First-principles data

Q: What does GGA-PBE give for Si2GeC in Cm?
A: The volume is 15.4 Å³/atom.

Task: estimate the GGA-PBEsol result for CoFe3Ni8 in Pmmm (-2.4% equibiaxial strain in (001)).
Answer: density of states within about 0.4 eV of the Fermi level 0.836 states/eV per atom, spin polarisation near the Fermi level -54.16 %, largest spin moment on one atom 2.807 μB, energy relative to the unstrained cell 12.47 meV/atom and mean in-plane stress, positive in tension -8.158 GPa